Calculated properties

r2SCAN+rVV10 run on MnSbTe₃ (space group Pnma, #62) finished: magnitude of the Mn spin magnetic moment with spin-orbit coupling = 4.04 μ_B, net spin magnetisation including spin-orbit coupling = 4.02 μB per formula unit
r2SCAN+rVV10 run on Ag₂PbCuBr₆ (space group P1, #1) finished: magnitude of the Cu spin magnetic moment with spin-orbit coupling = 0.42 μ_B, net spin magnetisation including spin-orbit coupling = 0.96 μB per formula unit
r2SCAN run on AgHgGe2O6 (space group C2/c) finished: magnitude of the Ag spin magnetic moment with spin-orbit coupling = 0.43 μ_B
r2SCAN+U run on CsPbCrF₆ (space group Imma, #74) finished: magnitude of the Cr spin magnetic moment with spin-orbit coupling = 2.39 μ_B